Calculated properties

* Cu6BiSbSe8 (Amm2), +2.4% biaxial strain in the (001) plane: PBEsol+DMFT (remark: doubtful: differences from other cells or methods may come from unequal k-meshes, smearings or other settings) maximum dynamically screened moment of a d shell in the paramagnetic state 0.007 Bohr magnetons, max. d-shell μ_inst 0.328 Bohr magnetons, ratio of the quasiparticle effective mass to the band mass 1.000
* Ni4N3 (I4/mmm): PBEsol+DMFT maximum dynamically screened moment of a d shell in the paramagnetic state 0.297 Bohr magnetons, max. d-shell μ_inst 1.284 Bohr magnetons, ratio of the quasiparticle effective mass to the band mass 1.655
* La4Co3Zn (Pmm2), on the lattice of La4Pt3Zn: PBEsol+DMFT maximum dynamically screened moment of a d shell in the paramagnetic state 0.402 Bohr magnetons, max. d-shell μ_inst 1.495 Bohr magnetons, ratio of the quasiparticle effective mass to the band mass 1.433
* rhombohedral Rh3PtCu3 (R3m, #160), keeping the Co3PtCu3 lattice: PBEsol+DMFT maximum dynamically screened moment of a d shell in the paramagnetic state 0.176 Bohr magnetons, max. d-shell μ_inst 1.256 Bohr magnetons, ratio of the quasiparticle effective mass to the band mass 1.168
* tetragonal MgMnZn2N (P4/mmm, #123): PBEsol+DMFT (remark: not the ground state) maximum dynamically screened moment of a d shell in the paramagnetic state 2.805 Bohr magnetons, max. d-shell μ_inst 3.099 Bohr magnetons
* Mn4IrRhSi2 (P-4m2): PBEsol+DMFT maximum dynamically screened moment of a d shell in the paramagnetic state 3.002 Bohr magnetons, max. d-shell μ_inst 3.271 Bohr magnetons
* rhombohedral NbSn2S6 (R-3, #148): PBEsol+DMFT maximum dynamically screened moment of a d shell in the paramagnetic state 0.216 Bohr magnetons, max. d-shell μ_inst 1.658 Bohr magnetons, ratio of the quasiparticle effective mass to the band mass 1.124
* MnBAsO (Pmc21): PBEsol+DMFT maximum dynamically screened moment of a d shell in the paramagnetic state 4.453 Bohr magnetons, max. d-shell μ_inst 4.518 Bohr magnetons
* tetragonal Co9ZnGa2 (P4/mmm, #123), keeping the Cu9ZnGa2 lattice: PBEsol+DMFT maximum dynamically screened moment of a d shell in the paramagnetic state 1.207 Bohr magnetons, max. d-shell μ_inst 1.699 Bohr magnetons, ratio of the quasiparticle effective mass to the band mass 3.630
* hexagonal SrCoSb (P63/mmc, #194), keeping the SrPdSb lattice: PBEsol+DMFT maximum dynamically screened moment of a d shell in the paramagnetic state 1.821 Bohr magnetons, max. d-shell μ_inst 1.904 Bohr magnetons
* rhombohedral HfNb3O8 (R-3m, #166), (0001) in-plane biaxial strain of -2%: PBEsol+DMFT maximum dynamically screened moment of a d shell in the paramagnetic state 0.912 Bohr magnetons, max. d-shell μ_inst 1.482 Bohr magnetons
* tetragonal Ba2MnTeO6 (P4/mmm, #123), ordered P4/mmm structure with 67% unlike-atom pairs: PBEsol+DMFT maximum dynamically screened moment of a d shell in the paramagnetic state 4.669 Bohr magnetons, max. d-shell μ_inst 4.707 Bohr magnetons